KCu4(PO4)3 [#2] by r2SCAN -> formation energy -1.8 eV per atom
KRh2SbP [#107] by r2SCAN -> formation energy -0.7 eV per atom
La3Cu2Sn2 [#71] by r2SCAN -> formation energy -0.6 eV per atom
KBa2TcO6 [P21/c] by r2SCAN -> formation energy -2.3 eV per atom
Zr2Ru6C [#225] by r2SCAN -> formation energy -0.3 eV per atom
Co4Ga [P-1] by r2SCAN -> formation energy 0.0 eV per atom
Tm2GeAt2 [#164] by r2SCAN+rVV10 -> formation energy -1.2 eV per atom
Y6Co2Te [#71] by r2SCAN -> formation energy -0.3 eV per atom
Y2NiGeO6 [#14] by r2SCAN+U -> formation energy -2.9 eV per atom
La2Pd4SbAs3 [#115] by r2SCAN -> formation energy -1.0 eV per atom
NiMn2O6 [#12] by r2SCAN+U+rVV10 -> formation energy -1.4 eV per atom
Th3In5 [#63] by r2SCAN -> formation energy -0.5 eV per atom